Computed values

formula, theory, remark, "desorption rate constant at 200 °C, log10(k/s⁻¹)", "desorption rate constant at 300 °C, log10(k/s⁻¹)", "desorption rate constant at 400 °C, log10(k/s⁻¹)"
F atom adsorbed on the Mo(321) surface, detailed balance with unit sticking on r2SCAN+rVV10//rev-vdW-DF2, the same calculation in rev-vdW-DF2 missed its lab check on binding energies, -46.7, -36.0, -28.5
cyclo[CH2CH2CH2CH2CH2] adsorbed on Rh(211), detailed balance with unit sticking on rev-vdW-DF2, this method missed its lab check on binding energies, 8.8, 10.1, 11.0